First-principles data

Q: What does DFT-PBEsol give for Ba2GaTaO6 (P4/mmm) (remark: doubtful)?
A: The hole mass (harmonic mean over directions) is 1.406 m_e.